{"compound": "Ge2Se3S", "space_group": "I212121", "method": "r2SCAN+rVV10", "E_form [eV atom⁻¹]": -0.30}
{"compound": "Ge7Ir3", "space_group": "No. 229", "method": "DFT (r2SCAN)", "D_calc [g/cm³]": 10.93, "energy above the convex hull of competing phases [meV atom⁻¹]": 10, "energy of cohesion [eV atom⁻¹]": 5.08, "total DOS at the Fermi energy [per eV per atom]": 0.07}